First-principles data

r2SCAN meta-GGA gives the (11-20) Hf2GaC surface [R-3m] (8.1 Å thick layer) an avg. NN distance r_NN of 2.345 Å, a film thickness (nucleus to nucleus) of 6.439 Å and a min. internuclear distance of 2.146 Å.

r2SCAN meta-GGA predicts that the (100) Hg3SSe2 surface [Cmc2_1] (12.8 Å thick layer) has an avg. NN distance r_NN of 2.573 Å, a film thickness (nucleus to nucleus) of 11.12 Å and a min. internuclear distance of 2.513 Å.

r2SCAN meta-GGA predicts that the (110) orthorhombic dimolybdenum carbide surface (7.4 Å thick layer) has an avg. NN distance r_NN of 2.032 Å, a film thickness (nucleus to nucleus) of 6.112 Å and a min. internuclear distance of 1.964 Å.

r2SCAN meta-GGA predicts that the (001) RhAu8 surface [I4/mmm] (8.1 Å thick layer) has an avg. NN distance r_NN of 2.819 Å, a film thickness (nucleus to nucleus) of 6.221 Å and a min. internuclear distance of 2.804 Å.